Computed values

r²SCAN predicts that In2 Sc1 Y6 (C2/m) has a stiffness matrix element C44 of 35.2 GPa, a stiffness matrix element C55 of 27.2 GPa, a stiffness matrix element C66 of 39.1 GPa, a stiffness matrix element C15 of -10.4 GPa, a stiffness matrix element C25 of 5.0 GPa and a stiffness matrix element C35 of 7.6 GPa.
r²SCAN gives Al6 Re1 (Cmcm) a stiffness matrix element C11 of 270 GPa, a stiffness matrix element C12 of 50.1 GPa, a stiffness matrix element C13 of 66.2 GPa, a stiffness matrix element C22 of 243 GPa, a stiffness matrix element C23 of 71.6 GPa and a stiffness matrix element C33 of 213 GPa.
r²SCAN gives BaNb8O14 (Pbam) a stiffness matrix element C11 of 252 GPa, a stiffness matrix element C12 of 136 GPa, a stiffness matrix element C13 of 117 GPa, a stiffness matrix element C22 of 357 GPa, a stiffness matrix element C23 of 132 GPa and a stiffness matrix element C33 of 378 GPa.
r²SCAN gives Cr3NiRh4 (I4/mmm) a stiffness matrix element C11 of 289 GPa, a stiffness matrix element C12 of 134 GPa, a stiffness matrix element C13 of 154 GPa, a stiffness matrix element C33 of 292 GPa, a stiffness matrix element C44 of 154 GPa and a stiffness matrix element C66 of 153 GPa.